{"compound": "Cu8Sn(100)", "space_group": "I4/mmm, no. 139", "system": "d_slab = 7.8 Å", "method": "MS-B86bl", "remark": "doubtful: it includes the strain energy of another functional's geometry", "surface formation energy [J/m2]": 1.42}
{"compound": "ScZrRuCo", "space_group": "P4mm", "system": "(110) surface, 9.0 Å film", "method": "r2SCAN", "remark": "doubtful: it includes the strain energy of another functional's geometry", "surface formation energy [J/m2]": 2.13}
{"compound": "SrScSn(100)", "space_group": "P4/nmm, no. 129", "system": "d_slab = 7.2 Å", "method": "r2SCAN+SOC", "remark": "doubtful: it includes the strain energy of another functional's geometry", "surface formation energy [J/m2]": 0.91}
{"compound": "RhPd5(010)", "space_group": "Cmmm, no. 65", "system": "d_slab = 11.6 Å", "method": "optB88-vdW", "remark": "doubtful: it includes the strain energy of another functional's geometry", "surface formation energy [J/m2]": 1.80}